Computed values

compound & theory & result \\
\hline
S in a void of the film (site 1, with 6 Si as neighbours) at a contact of amorphous Ti0.50Si0.50 on Si, wide sample 9 & a tunnelling model on r2SCAN (VASP, relaxed) & log₁₀(ρ$_{c}$ in Ω·cm²) -9.22 \\
Si(110)/SiO$_{2}$ interface model C at -3.0% strain with P migrating along NH-Si(IV)-O around site 30 (NH in place of one O, Si-O-Si angles 156° and 147°) & r2SCAN (VASP, on a learned potential's structure, mesh: 2) & energy of formation relative to the atom in the silicon crystal 4.04 eV; reaction energy ΔE for the diffusion step 0.434 eV \\